Simulation summary

compound & symmetry & case & theory & remark & result \\
\hline
In$_{2}$BrI & - & free-standing 2D crystal & HSEsol & doubtful & electron affinity 4.9 eV \\
BaV$_{3}$O$_{8}$ & C2/m & - & DFT-PBEsol & - & density of states within about 0.4 eV of the Fermi level 0.308 states/eV per atom; spin polarisation near the Fermi level 77.54 %; largest spin moment on one atom 0.805 μB \\